- trigonal TaSi5C4Ge2 (P3m1): r2SCAN meta-GGA density of states within about 0.4 eV of the Fermi level 0.266 states/eV per atom
- MgZnSeTe (Pmm2), +0.5% biaxial strain in the (001) plane: WC (remark: without LO-TO splitting) highest zone-center phonon frequency 278 cm-1